DFT results

r2SCAN predicts that CuGeAsTe in R3m has a minimum site-exchange energy of two unlike atoms of 0.48 eV.
r2SCAN predicts that Sc4Mg3Cu in Im-3m (elements: metals) has a minimum site-exchange energy of two unlike atoms of -0.67 eV.
r2SCAN predicts that BiSb2Te3 in P-3m1 has a minimum site-exchange energy of two unlike atoms of -0.02 eV.
r2SCAN+rVV10 predicts that Ag2GaAlTe4 in I-4 has a minimum site-exchange energy of two unlike atoms of -0.01 eV.
r2SCAN+rVV10 gives Tl2CdGeTe4 in I-42m a minimum site-exchange energy of two unlike atoms of 0.51 eV.
r2SCAN+rVV10 gives ordered InAs0.75P0.25 in Pmm2 a minimum site-exchange energy of two unlike atoms of 2.90 eV.
r2SCAN+rVV10 gives Sc2GeSe in I41/amd (elements: metals) (remark: another defect is cheaper) a minimum site-exchange energy of two unlike atoms of 7.99 eV.
r2SCAN predicts that YTa2N4 in Cmcm has a minimum site-exchange energy of two unlike atoms of 2.43 eV.
r2SCAN predicts that Mn6RhPt in P4/mmm has a minimum site-exchange energy of two unlike atoms of 0.04 eV.
r2SCAN gives Ra2HoSbO6 in Fm-3m a minimum site-exchange energy of two unlike atoms of 2.95 eV.
r2SCAN predicts that ScMn2 in Cmcm has a minimum site-exchange energy of two unlike atoms of 1.48 eV.
r2SCAN+rVV10 gives chalcopyrite copper aluminum selenide in I-42d (elements: metals) a minimum site-exchange energy of two unlike atoms of 1.25 eV.
r2SCAN gives FeCo4Al in P3m1 (elements: metals) a minimum site-exchange energy of two unlike atoms of -0.14 eV.
r2SCAN+rVV10 gives Zr4Sb3 in I-43d a minimum site-exchange energy of two unlike atoms of 4.00 eV.
r2SCAN predicts that ordered ZnGe0.5Si0.5P2 in I-4 has a minimum site-exchange energy of two unlike atoms of 0.02 eV.
r2SCAN gives Er3PdGe3 in C2/m a minimum site-exchange energy of two unlike atoms of 1.37 eV.
r2SCAN gives AcSi2 in I41/amd a minimum site-exchange energy of two unlike atoms of 6.19 eV.
r2SCAN predicts that ZrAl2 (zirconium dialuminide) in Cmmm (elements: metals) has a minimum site-exchange energy of two unlike atoms of 2.51 eV.
r2SCAN predicts that InV3O9 in C2/c has a minimum site-exchange energy of two unlike atoms of 2.57 eV.
r2SCAN+rVV10 gives Zn2Ge2SbP3 in C2 a minimum site-exchange energy of two unlike atoms of 0.89 eV.
r2SCAN predicts that ErNbSi in P4/nmm has a minimum site-exchange energy of two unlike atoms of 2.30 eV.
HSE06 gives Zn2SnO4 in P4122 (elements: metals) a minimum site-exchange energy of two unlike atoms of 0.85 eV.
r2SCAN predicts that Lu6WBi2 in P-62m has a minimum site-exchange energy of two unlike atoms of 2.68 eV.
r2SCAN gives GaAlSb2 in R3m a minimum site-exchange energy of two unlike atoms of 0.00 eV.
r2SCAN predicts that SrNdCuS3 in Pnma (elements: metals) has a minimum site-exchange energy of two unlike atoms of 0.33 eV.
r2SCAN predicts that Th2Mn12P7 in P-6 (elements: metals) (remark: another defect is cheaper) has a minimum site-exchange energy of two unlike atoms of 3.07 eV.
r2SCAN gives Fe3CoAl in R-3m (elements: metals) a minimum site-exchange energy of two unlike atoms of -0.05 eV.
r2SCAN gives monoclinic Gd2MoO6 a minimum site-exchange energy of two unlike atoms of 2.42 eV.
r2SCAN predicts that Cd2ZnTe3 in Cc has a minimum site-exchange energy of two unlike atoms of 0.05 eV.
r2SCAN predicts that ordered AgIn0.5Ga0.5S2 in I-4 has a minimum site-exchange energy of two unlike atoms of 0.09 eV.
r2SCAN gives Zr7Rh3 in P63mc a minimum site-exchange energy of two unlike atoms of 1.40 eV.
r2SCAN+rVV10 gives Sc2BiTe in Pbcm a minimum site-exchange energy of two unlike atoms of -0.02 eV.